DFT results

PBEsol ΔSCF on r2SCAN+rVV10 geometries predicts that a surface Zr atom (bonded to 6 O and H; 0.9 Å below the adsorbate-free surface's top heavy atom) beside intact adsorbed SiHCl3 on clean monoclinic ZrO2(-111) surface (coverage 0.75 per nm²) (remark: its lab check passed, but had no case like this; at best metastable, as a reacted form is lower; less sure for a transition metal in a compound) has a Zr 3d5/2 relative binding energy (substrate line set to zero) of -0.29 eV.